Simulation summary

the surface reaction MoOF$_{3}$_ads → MoF$_{3}$_ads + O_ads on single-crystal Mo(110) was studied in harmonic transition-state theory on RPBE//rev-vdW-DF2 (remark: the saddle has no imaginary mode on a rigid slab; an earlier saddle may be higher), where its lg(k$_{fwd}$/s⁻¹) at 200 °C equals 8.1, its lg(k$_{fwd}$/s⁻¹) at 300 °C equals 8.9, its lg(k$_{fwd}$/s⁻¹) at 400 °C equals 9.5 and its lg(k$_{rev}$/s⁻¹) at 300 °C, site-normalised, unit coverages equals 5.7.
the elementary step Rh(acac)(CO)* → Rh(CO)* + acac* over Rh(211) (acac: acetylacetonate) was studied in harmonic transition-state theory on optB88-vdW//rev-vdW-DF2 (remark: the same calculation in rev-vdW-DF2 missed its lab check on barriers), where its lg(k$_{fwd}$/s⁻¹) at 200 °C equals 7.9, its lg(k$_{fwd}$/s⁻¹) at 300 °C equals 8.6, its lg(k$_{fwd}$/s⁻¹) at 400 °C equals 9.1 and its lg(k$_{rev}$/s⁻¹) at 300 °C, site-normalised, unit coverages equals 8.4.
Within harmonic transition-state theory on RPBE//rev-vdW-DF2, the reaction Ru(chd)(CO)2* → Ru(CO)2* + chd* on Ru(10-11) (chd: 1,3-cyclohexadiene) (remark: only an estimate, as no saddle converged) is found to have a lg(k$_{fwd}$/s⁻¹) at 200 °C of 4.5, a lg(k$_{fwd}$/s⁻¹) at 300 °C of 6.2, a lg(k$_{fwd}$/s⁻¹) at 400 °C of 7.3 and a lg(k$_{rev}$/s⁻¹) at 300 °C, site-normalised, unit coverages of 5.9.
Within harmonic transition-state theory on rev-vdW-DF2, chlorine loss from Al(N(CH$_{3}$)$_{2}$)3Cl* to give Al(N(CH$_{3}$)$_{2}$)3* and Cl* on aluminum-terminated θ-CuAl$_{2}$(001) (remark: this method missed its lab check on barriers) is found to have a lg(k$_{fwd}$/s⁻¹) at 200 °C of 4.1, a lg(k$_{fwd}$/s⁻¹) at 300 °C of 5.8, a lg(k$_{fwd}$/s⁻¹) at 400 °C of 7.0 and a lg(k$_{rev}$/s⁻¹) at 300 °C, site-normalised, unit coverages of 6.4.
the reaction CH3C(C)CH* → CH3CC* + CH* on W(110) was studied in harmonic transition-state theory on RPBE//rev-vdW-DF2, where its lg(k$_{fwd}$/s⁻¹) at 200 °C equals 7.7, its lg(k$_{fwd}$/s⁻¹) at 300 °C equals 8.6, its lg(k$_{fwd}$/s⁻¹) at 400 °C equals 9.2 and its lg(k$_{rev}$/s⁻¹) at 300 °C, site-normalised, unit coverages equals -2.5.
Within harmonic transition-state theory on rev-vdW-DF2, SiI$_{2}$N(C(CH$_{3}$)(NCH(CH$_{3}$)$_{2}$))(CH(CH$_{3}$)$_{2}$)* → SiIN(C(CH$_{3}$)(NCH(CH$_{3}$)$_{2}$))(CH(CH$_{3}$)$_{2}$)* + I* on Si-terminated CoSi$_{2}$(111) (remark: this method missed its lab check on barriers) is found to have a lg(k$_{fwd}$/s⁻¹) at 200 °C of 12.1, a lg(k$_{fwd}$/s⁻¹) at 300 °C of 12.2, a lg(k$_{fwd}$/s⁻¹) at 400 °C of 12.3 and a lg(k$_{rev}$/s⁻¹) at 300 °C, site-normalised, unit coverages of 6.2.
the reaction Ni(tmeda)* → Ni(CH3N(CH3)CH2CHN(CH3)CH3)* + H* on Ni-terminated δ-Ni2Si(100) (axes b < a < c) (tmeda: tetramethylethylenediamine) was studied in harmonic transition-state theory on optB88-vdW//rev-vdW-DF2 (remark: the same calculation in rev-vdW-DF2 missed its lab check on barriers; the barrier may be too low, as DFT didn't follow the whole path), where its lg(k$_{fwd}$/s⁻¹) at 200 °C equals 1.5, its lg(k$_{fwd}$/s⁻¹) at 300 °C equals 3.5, its lg(k$_{fwd}$/s⁻¹) at 400 °C equals 5.0 and its lg(k$_{rev}$/s⁻¹) at 300 °C, site-normalised, unit coverages equals 5.8.
Within harmonic transition-state theory on optB88-vdW//rev-vdW-DF2, the splitting of adsorbed Al(CH$_{3}$CH(CH$_{2}$)CH$_{3}$)3I into surface-bound Al(CH$_{3}$CH(CH$_{2}$)CH$_{3}$)3 and one iodine adatom on the aluminum-terminated (110) face of Al$_{3}$Ti (remark: the same calculation in rev-vdW-DF2 missed its lab check on barriers; no saddle was found on the path) is found to have a lg(k$_{fwd}$/s⁻¹) at 200 °C of 11.5, a lg(k$_{fwd}$/s⁻¹) at 300 °C of 12.1, a lg(k$_{fwd}$/s⁻¹) at 400 °C of 12.4 and a lg(k$_{rev}$/s⁻¹) at 300 °C, site-normalised, unit coverages of 12.6.